Calculated properties

At the PBEsol level, Si: the Si(001) surface with 1 Ge, 1 O, 1 Si and 3 H added, structure 759d6f shows an energy from the start of -3.64 eV.